| Formula | Space group | Functional | Result | measured |
|---|---|---|---|---|
| PbFCl-type CaHCl | P4/nmm | r2SCAN meta-GGA | ρ_calc 2.54 g/cc; cohesive energy per atom 3.65 eV atom⁻¹ | density = 2.45 g/cm³ (PbClF type, 298 K) |
| B8Hf3Mg | No. 191 | r2SCAN meta-GGA | ρ_calc 9.11 g/cc; energy relative to competing phases 21 meV atom⁻¹; cohesive energy per atom 6.69 eV atom⁻¹; DOS at E_F 0.12 per eV per atom | - |
| AlAsBe2GaSbTe2 | No. 160 | r2SCAN+rVV10 | ρ_calc 4.88 g/cc; cohesive energy per atom 3.56 eV atom⁻¹ | - |
| Hf5N6Ti | No. 12 | r2SCAN meta-GGA | ρ_calc 12.56 g/cc; energy relative to competing phases 39 meV atom⁻¹; cohesive energy per atom 7.37 eV atom⁻¹; DOS at E_F 0.32 per eV per atom | - |
| NaBaInS3 | Cmcm | r2SCAN+rVV10 | ρ_calc 4.37 g/cc; cohesive energy per atom 3.93 eV atom⁻¹ | - |
| S17Se6Zn24 | No. 119 | r2SCAN meta-GGA | ρ_calc 4.42 g/cc; energy relative to competing phases 27 meV atom⁻¹; cohesive energy per atom 3.04 eV atom⁻¹ | - |
| I6LaSb | No. 1 | r2SCAN meta-GGA | ρ_calc 4.89 g/cc; energy relative to competing phases 35 meV atom⁻¹; cohesive energy per atom 2.79 eV atom⁻¹ | - |
| CaIn3Na3O9Sr2 | No. 5 | r2SCAN meta-GGA | ρ_calc 5.30 g/cc; cohesive energy per atom 4.55 eV atom⁻¹ | - |